MS1 run on Ba₄SiCl₄ (C2/m), (010) face, 9.3 Å thick finished: electron affinity χ = 1.6 eV
HSE06 run on Nb2MoRu (Fm-3m), Fe substituting for Mo, 1 in 8 (remark: doubtful: it includes the strain energy of another functional's geometry) finished: substitutional energy = 0.7 eV
LDA run on LaTaO4 (Cmc21), Sn substituting for Ta, 1 in 4 finished: total spin magnetic moment of the cell = 1 Bohr magnetons, largest local spin magnetic moment μ_spin = 0.352 Bohr magnetons
DD-r2SCANH run on europium(II) chloride (Pnma), neutral lithium at an interstitial site (Liᵢ), 24-atom simulation cell finished: calculated largest energy gap near the Fermi level = 2.198 eV, calculated ε(lowest unoccupied) − ε(highest occupied) = 1.049 eV, total spin magnetic moment of the cell = 57 Bohr magnetons, largest local spin magnetic moment μ_spin = 7.039 Bohr magnetons